Calculations on Ga3InS4 (P3m1, No. 156) with SevenNet-0 (machine-learned potential) (remark: doubtful: it includes the strain energy of another functional's geometry) yield a ΔH_f of -0.59 eV atom⁻¹.
Calculations on GeSi4C4Sn (P3m1, No. 156) with DFT-PBE yield a ΔH_f of 0.31 eV atom⁻¹.
Calculations on AlSc5Y2N8 (C222, No. 21) with DFT (r2SCAN) yield a ΔH_f of -1.93 eV atom⁻¹.
Calculations on HgPbS2 (P-6m2, No. 187) with rVV10 yield a ΔH_f of -0.17 eV atom⁻¹.